DFT results

PET-OMat-S (machine-learned potential) gives CuCd2GaTe3S (Cm, #8) a bulk modulus of 44 GPa.